Computed values

Compound & Symmetry & Case & Method & Remark & Net spin moment of the cell [μB] & Largest spin moment on one atom [μB] \\
\hline
layered lithium cobalt oxide & - & Zn atom occupying a Co lattice site, 1 in 7 & RPBE & - & 1 & 0.135 \\
ordered Ga$_{0.625}$Al$_{0.375}$N & P3m1 & point defect Mn$_{\mathrm{Al}}$ (site 1 of 3), 11.1% Mn doping & PBEsol & - & 3.995 & 3.406 \\
matteuccite (NaH$_{3}$SO$_{5}$) & - & point defect N$_{\mathrm{O}}$ (site 5 of 5), 10% N doping & r2SCAN & - & 1 & 0.343 \\
SnSi$_{2}$C$_{3}$ & Imm2 & point defect B$_{\mathrm{C}}$ (4-fold site), substitution level 1/15 & LDA & doubtful & 0.481 & 0.168 \\